When tetragonal Hg1 Na2 Si1 Te4 (space group I-42m) is calculated with HISS, the calculated energy gap is 1.4 eV.